[r²SCAN+rVV10] aminated m-HfO2(001) surface with bridging NH2 and bridging OH coverages of 3.8 and 3.8 nm⁻², respectively, N atom (bonded to 2 C, and to Hf of the surface) of intact adsorbed pyridine, adsorbed at an areal density of 0.95/nm² (remark: the surface is metastable, as it has a lower form): bond length N-C = 1.34 Å, bond length N-Hf (to the surface) = 2.64 Å, height above the adsorbate-free surface's top heavy atom = 1.3 Å
[ωB97M-V//ωB97X-D3(BJ)] the reactant complex of the gas-phase ligand exchange TiHCl3 + AlH3 → TiH2Cl2 + AlH2Cl, singlet (remark: not checked against measurements): enthalpy at 298 K relative to the separated reactants = -107.5 kJ/mol
[harmonic transition-state theory on rev-vdW-DF2] elementary step Si3H8* → SiH3SiH2SiH2* + H* on RuSi(110) (CsCl structure, Ru/Si termination) precovered with 7.2 Cl nm⁻², 0.97 nm² surface supercell (remark: this method missed its lab check on clean surfaces' barriers; the surface itself rearranges; the layer rearranges into a higher form than its reference, and a lower one may exist; it may split as it lands; the barrier may be too high, as the path starts above the reactants' lowest state; the saddle has no imaginary mode on a rigid slab; the saddle is mainly another motion than the bond's breaking): log10 of the forward rate constant in s⁻¹ (200 °C) = 1.3, log10 of the forward rate constant in s⁻¹ (300 °C) = 3.3, log10 of the forward rate constant in s⁻¹ (400 °C) = 4.7
[transition-state theory on RPBE//r²SCAN+rVV10] Ta(110) with a terrace Cl density of 3.3 per nm², etch step *TaOCl + *Cl → TaOCl2(g) (the Ta is an adatom, and takes Cl from the terrace), surface unit cell of 1.23 nm² (remark: not checked against measurements; a higher saddle may lie on the way; the products lie above the transition state): log10 of the rate constant of crossing the barrier in s⁻¹ (25 °C) = -5.3, log10 of the rate constant of crossing the barrier in s⁻¹ (250 °C) = 2.4, log10 of the rate constant of crossing the barrier in s⁻¹ (600 °C) = 6.5
[HSE06 hybrid DFT] α-Al2O3 (R-3c), F on O's site next to Hf on Al's site, charge -1, spin 1/2, about C1 symmetry, nucleus: O with 4 Al at 1.87 to 2.01 Å, 3.32 Å from the atom with the most spin: isotropic ¹⁷O hyperfine coupling a = -45.3 MHz, axial ¹⁷O hyperfine coupling b (A∥ = a + 2b) = -6.12 MHz, quadrupole coupling eQVzz/h of ¹⁷O = 2.50 MHz, field-gradient asymmetry η = 0.47, net spin on the atom (in its Voronoi cell) = 0.062 electrons, net s spin on the atom (in its PAW sphere) = 0.005 electrons
[r2SCAN meta-GGA] Hf (P63/mmc), dissolved Ni (remark: this method missed its lab check; this route is in doubt): equilibrium activation energy of diffusion as an interstitial, from its most stable site = 0.82 eV
[PBEsol on HSE06 geometries] β-silicon nitride (No. 176), Re(Si), charge +1, spin 1, about Cs symmetry, nucleus: Si with 4 N at 1.71 to 1.74 Å, 3.01 Å from the atom with the most spin, mean of 2 alike: net spin on the atom (in its Voronoi cell) = 0.018 electrons
[ωB97M-V/SMD//B3LYP-D4] HF attack in aqueous solution that breaks the Si–Si bond of the silicon model compound SiH3-SiH3, 1 extra explicit H2O, 1 M etchant, direct path, no adduct (remark: this method missed its lab check): Gibbs energy of the reactant complex relative to the separated reactants (25 °C) = 26.8 kJ/mol, Gibbs energy of the product complex relative to the separated reactants (25 °C) = -70.8 kJ/mol
[PBE0-D3(BJ)//ωB97X-D3(BJ)] the gas-phase abstraction SiH3N(CH3)2 + F → SiH2N(CH3)2 + HF: reaction enthalpy at 298 K = -196.7 kJ/mol
[harmonic transition-state theory on r²SCAN+rVV10//rev-vdW-DF2] reaction Co(iPr-amd)2* → Co(CH3CH(CH3)NC(CH3)NC(CH3)CH3)(iPr-amd)* + H* on Co/Si-terminated CoSi(100) precovered with 2.6 CH3 per nm², 1.56 nm² cell, iPr-amd: N,N'-diisopropylacetamidinate (remark: the same calculation in rev-vdW-DF2 missed its lab check on clean surfaces' barriers; a bond is so stretched that an adsorbate may be little more than its pieces; the energy of spin polarization is rev-vdW-DF2's; the barrier may be far too high, as the path may not begin at the reactant's lowest pose; the slab's lower magnetic state isn't used; may be too fast, as any rise to the separated fragments isn't counted; may be bound too weakly, as this method favours another spin): log10 of the forward rate constant in s⁻¹ (200 °C) = 3.0, log10 of the forward rate constant in s⁻¹ (300 °C) = 4.9, log10 of the forward rate constant in s⁻¹ (400 °C) = 6.2
[PBE0-D3(BJ)/SMD//B3LYP-D4] the aqueous cleavage of the Si-Si bond of Si(OH)3-SiH(SiH3)2 (a cluster model of silicon) by F⁻, 3 further explicit waters, etchant at 1 mol/L, associative path (remark: this method missed its lab check): Gibbs energy of the product complex relative to the separated reactants (25 °C) = -56.0 kJ/mol
[GGA-PBEsol] cubic W (tungsten) (No. 229), substitutional S on the W site at the 1/2⟨111⟩ 71° mixed dislocation, b = 1/2⟨111⟩, ξ ∥ ⟨111⟩, (110) glide plane, defect repeated periodically every 8.2 Å along the line: distance from S to its nearest atom (at the core) = 2.35 Å, Löwdin charge of S (at the core) = 0.13 e, distance of its best site from the core's centre = 1.0 Å, excess Voronoi volume of its best site in the clean core = -3.1 %